First-principles data

A neutral Ta vacancy (site 1 of 2) in Ta3NbC4 (R-3m) (32-atom cell) was studied in DFT-PBE, where its mean outward shift of the defect site's first shell of neighbours equals 0.045 Å and its largest shift of a host atom equals 0.086 Å.
Within DFT-PBE, the V_{Ti}^{×} defect in rock salt titanium nitride (simulation box of 32 atoms) is found to have a mean outward shift of the defect site's first shell of neighbours of 0.041 Å and a largest shift of a host atom of 0.065 Å.
The V_{Bi}^{×} defect (site 2 of 6) in Bi3Te2Se (P3m1) (simulation box of 36 atoms) was studied in PBE+D3(BJ), where its mean outward shift of the defect site's first shell of neighbours equals -0.103 Å and its largest shift of a host atom equals 0.272 Å.
The V_{S}^{×} defect (site 2 of 7) in Nb2W2S7Se (Pm) (simulation box of 24 atoms) was studied in PBE+D3(BJ), where its mean outward shift of the defect site's first shell of neighbours equals -0.097 Å and its largest shift of a host atom equals 0.164 Å.
The P_{Sn}^{×} defect in rock salt tin monophosphide (Fm-3m) (simulation box of 32 atoms) was studied in DFT-PBE, where its mean outward shift of the defect site's first shell of neighbours equals -0.111 Å and its largest shift of a host atom equals 0.286 Å.
Within DFT-r2SCAN, the V_{C}^{×} defect (site 1 of 3) in Si6C5Ge (Pmm2) (simulation box of 48 atoms) is found to have a mean outward shift of the defect site's first shell of neighbours of -0.182 Å and a largest shift of a host atom of 0.786 Å.
The Va_{V}^{×} defect in cubic Laves phase ZrV2 (simulation box of 24 atoms) was studied in DFT-r2SCAN, where its mean outward shift of the defect site's first shell of neighbours equals -0.118 Å and its largest shift of a host atom equals 0.146 Å.
The V_{H}^{×} defect in Sr2MgH6 (P-3m1) (simulation box of 27 atoms) was studied in DFT-PBEsol, where its mean outward shift of the defect site's first shell of neighbours equals -0.034 Å and its largest shift of a host atom equals 0.087 Å.